DFT results

[MACE-MPA-0+D3(BJ) (machine-learned potential)] rhombohedral TaAlCa2O6 (R-3): heat of formation = -3.32 eV/atom
[PBEsol] rhombohedral In4N2PAs (R3m): heat of formation = 0.11 eV/atom
[PBEsol] cubic InMgLi2 (Fm-3m): heat of formation = -0.25 eV/atom
[PET-MAD-S 1.6 (machine-learned potential)] Ga2SbTe4 (I4/m): heat of formation = -0.22 eV/atom
[r2SCAN] rhombohedral ZnCdMg2Se4 (R3m): heat of formation = -1.01 eV/atom
[PBEsol] monoclinic TiSrBaSeS3 (P2_1): heat of formation = -1.80 eV/atom
[r2SCAN] rhombohedral SnGe2Si2 (R3m): heat of formation = 0.10 eV/atom
[r2SCAN] MgCd4S2Se3 (Imm2): heat of formation = -0.94 eV/atom
[r2SCAN] trigonal Cu2PbSrAs2 (P-3m1): heat of formation = -0.50 eV/atom
[PET-OMat-S+D3(BJ) (machine-learned potential)] monoclinic AcLi2BSe3S (Cm): heat of formation = -1.24 eV/atom
[HSE06] W3Co (Pm-3n): heat of formation = 0.25 eV/atom
[r2SCAN] tetragonal AlLa2Te (P4/mmm): heat of formation = -1.00 eV/atom
[HSE06] V4SnO2Se (P-6m2) (remark: doubtful: it includes the strain energy of another functional's geometry): heat of formation = -0.93 eV/atom
[MACE-MPA-0 (machine-learned potential)] MoNb4CN4 (P3m1): heat of formation = -0.74 eV/atom
[PBEsol] monoclinic PbCaBa2Se4 (P2/m): heat of formation = -1.66 eV/atom
[LDA] hexagonal Ni6NbGe (P-6m2): heat of formation = -0.26 eV/atom
[AM05] In2AsSb (P4/nmm): heat of formation = 0.01 eV/atom
[r2SCAN] hexagonal Zn6ZrY (P-6m2): heat of formation = -0.32 eV/atom
[r2SCAN+rVV10] Rb2TiBr4Cl2 (I4/mmm): heat of formation = -2.01 eV/atom
[HSE06] monoclinic MoCaO4 (P2_1/c): heat of formation = -2.46 eV/atom [expt.: MoCaO4 (I41/a): formation enthalpy -369.5 kcal/mol (298 K)]
[SevenNet-l3i5 (machine-learned potential)] hexagonal GaCuMn (P6_3/mmc): heat of formation = -0.08 eV/atom
[optB86b-vdW] rhombohedral GeSb2S4 (R-3m) (remark: doubtful: it includes the strain energy of another functional's geometry): heat of formation = -0.38 eV/atom
[HSE06] cubic InHf2Mg (Fm-3m) (remark: doubtful: it includes the strain energy of another functional's geometry): heat of formation = 0.04 eV/atom
[PBEsol] tetragonal Co3Ni2Pt (P4/mmm): heat of formation = 0.03 eV/atom
[PBEsol] rhombohedral Ag3Na3SbAs (R3m): heat of formation = -0.24 eV/atom
[HSE06] VTi3C2N2 (P4/mmm) (remark: doubtful: it includes the strain energy of another functional's geometry): heat of formation = -1.30 eV/atom
[SOGGA] rhombohedral AlIn2Sc2N5 (R-3m): heat of formation = -0.97 eV/atom
[rMS-RPBEl] rhombohedral CdRu2Ba (R-3m): heat of formation = 0.37 eV/atom
[PBEsol] tetragonal Ti2N2O (I4/mmm): heat of formation = -2.06 eV/atom
[PBEsol] PdAl2 (Fm-3m): heat of formation = -0.61 eV/atom
[r2SCAN] orthorhombic SnSi2O6 (Ima2): heat of formation = -2.47 eV/atom
[optB88-vdW] orthorhombic Zr2HfCN2 (Immm): heat of formation = -1.72 eV/atom